First-principles data

PET-OMat-S (machine-learned potential) run on MoNbS2Se2 in P-1, neutral antisite Se on the S sublattice (next to 2 Mo and 1 Nb), 24-atom host supercell, chemical potentials taken from the elemental phases (remark: doubtful: it includes the strain energy of another functional's geometry) finished: defect formation energy = 0.3 eV
SOGGA11 run on AlCu3Y2Zn4 in P-4m2, Al-site Si, 1 out of 4 (remark: doubtful: it includes the strain energy of another functional's geometry) finished: substitution energy E_sub = 0.1 eV